Calculated properties

the gas-phase ligand exchange Hf(N(CH3)2)4 + SiH2Cl2 → Hf(N(CH3)2)3Cl + SiH2ClN(CH3)2 by ωB97M-V//ωB97X-D3(BJ) (remark: not checked against measurements) -> ΔHr(T = 298 K) -96.2 kJ mol⁻¹, ΔGr at 1 bar and 100 °C -95.8 kJ mol⁻¹, ΔGr at 1 bar and 200 °C -95.9 kJ mol⁻¹, ΔGr at 1 bar and 300 °C -96.1 kJ mol⁻¹, ΔGr at 1 bar and 400 °C -96.3 kJ mol⁻¹
hydroxylated m-ZrO2(-111) at a bridging OH coverage of 4.5 nm⁻², Cl atom (in BCl2; bonded to B, and to Zr of the surface; one of 2 alike) of the adsorbed product of the step O-H* + BCl3 → O-BCl2* + HCl, adsorbate coverage of 0.75 per nm² by HSE06 ΔSCF on r²SCAN+rVV10 geometries (remark: its lab check passed, but had no case like this; the product may have lower forms) -> binding energy Eb of the chlorine 2p3/2 level with respect to the vacuum level of the surface without adsorbates (calibrated to one measured line) 203.66 eV